DFT results

Q: What does hybrid DFT (HSE06) give for an N dangling bond (backed by two Si) with added H near the interface of SiO2 on Si3N4 (a-Si<sub>3</sub>N<sub>4</sub> side of interface 1, d = 4.4 Å) (remark: one site in one model; shallow levels aren't counted; a lower structure may be missing)?
A: The stable charge across the gap of amorphous Si3N4 is 0.00 e.